Simulation summary

r2SCAN gives the Sc-Zr-Zn compound Sc₂ZrZn₆ [P6/mmm] a mean net atomic charge of Sc from Bader analysis of 1.52 e, a mean net atomic charge of Zr from Bader analysis of 1.36 e and a mean net atomic charge of Zn from Bader analysis of -0.73 e.
r2SCAN gives the Ba-Al compound Ba₃Al₁₁ [Immm] a mean net atomic charge of Ba from Bader analysis of 1.04 e and a mean net atomic charge of Al from Bader analysis of -0.28 e.
r2SCAN+rVV10 gives the Ca-Bi compound Ca₂Bi₃ [Pnna] a mean net atomic charge of Ca from Bader analysis of 1.39 e and a mean net atomic charge of Bi from Bader analysis of -0.93 e.
r2SCAN predicts that scheelite-type PbWO4 [I41/a] has a mean net atomic charge of Pb from Bader analysis of 1.57 e, a mean net atomic charge of W from Bader analysis of 2.96 e and a mean net atomic charge of O from Bader analysis of -1.13 e.
r2SCAN+rVV10 gives Tl2GeTeO6 [R3] a mean net atomic charge of Tl from Bader analysis of 0.76 e, a mean net atomic charge of Ge from Bader analysis of 2.53 e, a mean net atomic charge of Te from Bader analysis of 3.40 e and a mean net atomic charge of O from Bader analysis of -1.24 e.
r2SCAN gives the Ti-Fe-Ir compound Ti₆FeIr [I4/mmm] a mean net atomic charge of Ti from Bader analysis of 0.57 e, a mean net atomic charge of Fe from Bader analysis of -1.01 e and a mean net atomic charge of Ir from Bader analysis of -2.42 e.
r2SCAN predicts that the Fe-Cu-Ga compound Fe₂CuGa [P4/mmm] has a mean net atomic charge of Fe from Bader analysis of 0.16 e, a mean net atomic charge of Cu from Bader analysis of -0.33 e and a mean net atomic charge of Ga from Bader analysis of 0.02 e.
r2SCAN gives the Y-Co compound Y₄Co₃ [R3̄m] a mean net atomic charge of Y from Bader analysis of 1.32 e and a mean net atomic charge of Co from Bader analysis of -1.76 e.
r2SCAN gives MgTi2O5 [Cmc21] a mean net atomic charge of Mg from Bader analysis of 1.76 e, a mean net atomic charge of Ti from Bader analysis of 2.35 e and a mean net atomic charge of O from Bader analysis of -1.29 e.
r2SCAN gives B₃CdKO₆ [C2/c] a mean net atomic charge of K from Bader analysis of 0.89 e, a mean net atomic charge of Cd from Bader analysis of 1.38 e, a mean net atomic charge of B from Bader analysis of 2.41 e and a mean net atomic charge of O from Bader analysis of -1.58 e.
r2SCAN gives uranium zirconium sulfide (UZrS₃) [Pnma] a mean net atomic charge of U from Bader analysis of 1.86 e, a mean net atomic charge of Zr from Bader analysis of 1.95 e and a mean net atomic charge of S from Bader analysis of -1.27 e.
r2SCAN gives EuN₇Si₄Y [P6₃mc] a mean net atomic charge of Eu from Bader analysis of 1.53 e, a mean net atomic charge of Y from Bader analysis of 2.16 e, a mean net atomic charge of Si from Bader analysis of 3.15 e and a mean net atomic charge of N from Bader analysis of -2.32 e.
r2SCAN gives barium beryllium nitride (Ba₂BeN₂) [I4/mmm] a mean net atomic charge of Ba from Bader analysis of 1.38 e, a mean net atomic charge of Be from Bader analysis of 1.61 e and a mean net atomic charge of N from Bader analysis of -2.19 e.
r2SCAN gives the Y-Ni-Rh compound Y₅NiRh₄ [P4/mmm] a mean net atomic charge of Y from Bader analysis of 1.59 e, a mean net atomic charge of Ni from Bader analysis of -1.43 e and a mean net atomic charge of Rh from Bader analysis of -1.63 e.
r2SCAN gives the La-Y-Sc compound LaY₄Sc₂ [P1] a mean net atomic charge of La from Bader analysis of 0.05 e, a mean net atomic charge of Y from Bader analysis of 0.30 e and a mean net atomic charge of Sc from Bader analysis of -0.62 e.
r2SCAN gives the Sc-Ga-Al compound Sc₄GaAl₃ [R3̄m] a mean net atomic charge of Sc from Bader analysis of 1.30 e, a mean net atomic charge of Ga from Bader analysis of -1.50 e and a mean net atomic charge of Al from Bader analysis of -1.23 e.
r2SCAN gives molybdenum chromium silicide (Mo₂CrSi) [Ama2] a mean net atomic charge of Mo from Bader analysis of 0.10 e, a mean net atomic charge of Cr from Bader analysis of 0.49 e and a mean net atomic charge of Si from Bader analysis of -0.69 e.
r2SCAN gives beryllium gallium sulfide (BeGa₂S₄) [I4̄2m] a mean net atomic charge of Be from Bader analysis of 1.67 e, a mean net atomic charge of Ga from Bader analysis of 1.33 e and a mean net atomic charge of S from Bader analysis of -1.08 e.
r2SCAN predicts that C₂SSc₄Zn [P6̄m2] has a mean net atomic charge of Sc from Bader analysis of 1.70 e, a mean net atomic charge of Zn from Bader analysis of -0.99 e, a mean net atomic charge of C from Bader analysis of -2.21 e and a mean net atomic charge of S from Bader analysis of -1.39 e.
r2SCAN predicts that Ag2SnGeS4 [Pmn21] has a mean net atomic charge of Ag from Bader analysis of 0.45 e, a mean net atomic charge of Sn from Bader analysis of 1.11 e, a mean net atomic charge of Ge from Bader analysis of 1.40 e and a mean net atomic charge of S from Bader analysis of -0.85 e.
r2SCAN predicts that the Sc-Ir-Ag compound Sc₃IrAg₂ [Cmmm] has a mean net atomic charge of Sc from Bader analysis of 1.58 e, a mean net atomic charge of Ir from Bader analysis of -2.20 e and a mean net atomic charge of Ag from Bader analysis of -1.27 e.
r2SCAN predicts that the Sr-Pd-Zn compound Sr₆PdZn₅ [Cmmm] has a mean net atomic charge of Sr from Bader analysis of 1.24 e, a mean net atomic charge of Pd from Bader analysis of -1.63 e and a mean net atomic charge of Zn from Bader analysis of -1.16 e.
r2SCAN predicts that CuFrO₈S₂ [P1̄] has a mean net atomic charge of Fr from Bader analysis of 0.95 e, a mean net atomic charge of Cu from Bader analysis of 1.40 e, a mean net atomic charge of S from Bader analysis of 4.05 e and a mean net atomic charge of O from Bader analysis of -1.31 e.
r2SCAN+rVV10 gives barium lead selenide (BaPbSe₂) [Pmm2] a mean net atomic charge of Ba from Bader analysis of 1.43 e, a mean net atomic charge of Pb from Bader analysis of 0.91 e and a mean net atomic charge of Se from Bader analysis of -1.17 e.
r2SCAN gives the Ta-Nb-W compound Ta₁₄NbW [Cmmm] a mean net atomic charge of Ta from Bader analysis of 0.06 e, a mean net atomic charge of Nb from Bader analysis of 0.18 e and a mean net atomic charge of W from Bader analysis of -1.00 e.
r2SCAN predicts that alpha-magnesium pyrovanadate has a mean net atomic charge of Mg from Bader analysis of 1.77 e, a mean net atomic charge of V from Bader analysis of 2.28 e and a mean net atomic charge of O from Bader analysis of -1.16 e.
r2SCAN+rVV10 gives rubidium magnesium indium bromide (RbMgInBr₆) [P3̄1c] a mean net atomic charge of Rb from Bader analysis of 0.87 e, a mean net atomic charge of Mg from Bader analysis of 1.71 e, a mean net atomic charge of In from Bader analysis of 1.55 e and a mean net atomic charge of Br from Bader analysis of -0.69 e.
r2SCAN+U gives CdCoO₁₂P₄ [C2/c] a mean net atomic charge of Cd from Bader analysis of 1.50 e, a mean net atomic charge of Co from Bader analysis of 1.53 e, a mean net atomic charge of P from Bader analysis of 3.88 e and a mean net atomic charge of O from Bader analysis of -1.55 e.
r2SCAN gives Ru2Ir [Pnma] a mean net atomic charge of Ru from Bader analysis of 0.16 e and a mean net atomic charge of Ir from Bader analysis of -0.33 e.
r2SCAN gives Ti2Ge3Si [C2221] a mean net atomic charge of Ti from Bader analysis of 1.27 e, a mean net atomic charge of Ge from Bader analysis of -0.64 e and a mean net atomic charge of Si from Bader analysis of -0.62 e.
r2SCAN gives zirconium niobium germanide (Zr₂NbGe₆) [C222] a mean net atomic charge of Zr from Bader analysis of 1.40 e, a mean net atomic charge of Nb from Bader analysis of 0.94 e and a mean net atomic charge of Ge from Bader analysis of -0.62 e.
r2SCAN predicts that lanthanum cobalt aluminum boride (LaCo₂Al₂B) [P4/mmm] has a mean net atomic charge of La from Bader analysis of 1.30 e, a mean net atomic charge of Co from Bader analysis of -1.27 e, a mean net atomic charge of Al from Bader analysis of 0.88 e and a mean net atomic charge of B from Bader analysis of -0.52 e.